Computed values

* lead tin selenide (PbSnSe2), neutral lead-on-selenium antisite defect (next to 3 Pb) in a sheet, 36-atom cell: DFT (LDA) calculated E_LUMO − E_HOMO 0.000 eV
* ordered Hg0.5Zn0.5Se (space group #122), silver incorporated on the zinc sublattice, 1 in 8: DFT (LDA) calculated E_LUMO − E_HOMO 0.000 eV
* magnesium boride (MgB4) (space group #62), copper incorporated on the boron sublattice (6-fold site), 1 in 32: AM05 calculated E_LUMO − E_HOMO 0.000 eV
* ordered Sn0.125Si0.875C (space group #5), neutral carbon vacancy defect (site 4 of 4), 48-atom cell: GFN1-xTB (tight binding) calculated E_LUMO − E_HOMO 0.945 eV
* As4Ga8PSb3 (space group #160), neutral antimony vacancy defect (site 2 of 3), 48-atom cell: vdW-DF2 calculated E_LUMO − E_HOMO 0.000 eV
* As6In7Sb (space group #1): mBEEF calculated E_LUMO − E_HOMO 0.000 eV
* ordered Mg0.5Zn0.5O (space group #156), silver incorporated on the magnesium sublattice (site 2 of 3), 1 in 9: DFT-HSE06 calculated E_LUMO − E_HOMO 1.160 eV, net spin magnetic moment per cell 1 μB, highest spin magnetic moment among all atomic sites 0.423 μB
* ordered ZrS0.4Se1.6 (space group #2): GFN1-xTB (tight binding) (remark: doubtful: it relaxed to a cell whose proportions differ from the given one's by over 8%) calculated E_LUMO − E_HOMO 0.062 eV
* ScCuZrSe4 (space group Imma): DFT-PBEsol calculated E_LUMO − E_HOMO 0.000 eV
* Cl2F2PdRb2 (space group #25), potassium incorporated on the rubidium sublattice (site 2 of 2), 1 in 8: DFT-HSE06 calculated E_LUMO − E_HOMO 3.470 eV
* sodium silver fluoride (NaAgF4) (space group #69), potassium incorporated on the sodium sublattice, 1 in 4: RS-DDH calculated E_LUMO − E_HOMO 5.090 eV
* Ge2Si3Sn2 (space group #8): DFT-HSE06 calculated E_LUMO − E_HOMO 0.000 eV